When hexagonal Gd2O3 (space group P-3m1) is calculated with r²SCAN, the principal EFG component Vzz at the Gd site is 14.9 ×10²¹ V/m², the EFG asymmetry parameter η at the Gd site is 0.00, the absolute value of the nuclear quadrupole coupling constant of gadolinium is 456 MHz and the frequency of the uppermost Gd NQR line is 228 MHz. When RbCu3F6 (space group C2, No. 5) is calculated with r²SCAN, the total magnetic moment per atom is 0.2 μB/atom. We ran r2SCAN+rVV10 on C8H18N2O9 (space group P2/c) and found that its conduction-band effective mass is 4.90 mₑ. When Pd14InGa (space group P4/mmm, No. 123) is calculated with r²SCAN, the mean Bader effective charge QB of Pd is -0.11 e, the mean Bader effective charge QB of In is 0.89 e and the mean Bader effective charge QB of Ga is 0.71 e. We ran r²SCAN on AlTi2V2S8 (space group Imm2, No. 44) and found that its mh* (∥ a) is 3.2 mₑ, its hole effective mass along the b axis is 4.3 mₑ and its m*h,∥c is 6.2 mₑ. We ran r2SCAN+rVV10 on SnS (space group P3m1) and found that its splitting of the top two valence bands is 1.97 eV. We ran r2SCAN+rVV10 on BaPdS2 (space group Cmcm, No. 63) and found that its K/G is 2.19, its P-wave velocity VP is 3.94 km s⁻¹, its vt is 2.10 km s⁻¹, its vm is 2.34 km s⁻¹, its Debye temperature TD is 238 K and its κL,min is 0.53 W/(m·K). We ran r²SCAN on La2FeAuN (space group P4/mmm, No. 123) and found that its orbital-resolved DOS at EF for La 5d (eV⁻¹ per La atom) is 0.71, its orbital-resolved DOS at EF for La 4f (eV⁻¹ per La atom) is 0.090, its orbital-resolved DOS at EF for Fe 3d (eV⁻¹ per Fe atom) is 0.43, its orbital-resolved DOS at EF for Au 5d (eV⁻¹ per Au atom) is 0.095 and its orbital-resolved DOS at EF for N 2p (eV⁻¹ per N atom) is 0.044.